{"formula": "Zn3Ni2Y(10-10) slab", "sg": "No. 191", "xc": "RPBE", "remark": "on (10−10), next to Ni, Y and Zn", "barrier to splitting gaseous N2 in RPBE [eV]": 0.70, "barrier to splitting adsorbed N2 in RPBE [eV]": 0.91, "transition-state energy for splitting N2 in RPBE [eV]": 0.70, "energy of N2's fragments side by side in RPBE [eV]": -0.61}
{"formula": "ErLa3O6(21-31) slab", "sg": "No. 148", "xc": "r²SCAN", "surface energy [J/m2]": 1.1}